Computed values

Q: What does DFT-PBEsol give for calcium and zirconium co-doped GaN, hexagonal BN-like polymorph with planarity enforced, 8.33% and 8.33% of cation sites respectively (Ga₄₀Ca₄Zr₄N₄₈ SQS supercell, one configuration, coherent with wurtzite (0001) at -2% biaxial strain) (remark: not checked against measurements)?
A: The lattice constant a is 3.204 Å and the lattice parameter c is 5.495 Å.

Task: estimate the DD-PBE0 on HSE06 geometries result for a nitrogen-on-oxygen substitution neighboring a nitrogen-on-oxygen substitution (N_{O}–N_{O}) in anatase TiO₂ (charge -1, spin 1/2, about C1 symmetry, nucleus: Ti with 2 N at 1.87 to 1.96 Å and 4 O at 1.96 to 2.04 Å, 1.96 Å from the atom with the most spin) (remark: this charge is never the stable one).
Answer: A_iso(⁴⁷Ti) 2.78 MHz, axial component of the ⁴⁷Ti hyperfine tensor, (A∥ − a_iso)/2 -0.34 MHz, ⁴⁷Ti QCC 25.5 MHz and spin density integrated over the atom's Voronoi cell -0.045 electrons